Simulation summary

Fe5PtPdNi [Amm2]
functional: MACE-MPA-0 (machine-learned potential)
bulk modulus: 164 GPa

MnCo2Pd9 [P4/mmm], in the unit cell of MnCo2Ni9
functional: r2SCAN
bulk modulus: 639 GPa